DFT-PBEsol gives the band of the symmetric Sn-N stretch of N bonded to two C and Sn (mixed with the skeletal bend at N bonded to two C and Sn; one mode per cell) at the reacting site after the step O-SiMe3* + Sn(NMe2)4 → O-Sn(NMe2)3* + SiMe3(NMe2) (earlier: SiMe3(NMe2) binds at O-H and loses NMe2 as HNMe2) on SiO$_2$(101) (α-cristobalite, 4.9 single silanols/nm²) (1.6 nm² cell) (remark: not checked against measurements; the product may have lower forms; rough, from few k-points) an infrared intensity (per cell, summed over both in-plane directions) of 19 km/mol.